Task: estimate the transition-state theory on r2SCAN+rVV10 result for the reaction O-H* + Hf(NMe2)4 → O-Hf(NMe2)3* + HNMe2 (Hf(NMe2)4 = tetrakis(dimethylamido)hafnium) at a full inhibitor layer of p-toluidine (bound by toluidine + OH* → C7H8N* + H2O; 4.2 per nm²) on amorphous HfO2 with 6.7 OH per nm² (1.19 nm² cell, gas at 10 Pa) (remark: not checked against measurements; from a constrained structure, not a true saddle; one patch of a glass that a learned potential made; with estimated vibrations).
Answer: log10 of the frequency factor for reaction of the adsorbed molecule in s⁻¹ at 250 °C 9.9 and base-10 logarithm of the unimolecular rate constant from the adsorbed state in s⁻¹ at 250 °C -46.1